crystal  space group  system  functional  remark  E_surf [J m-2]
LiAlCr4O8  F-43m  (311) surface  r²SCAN+U  may be polar  1.68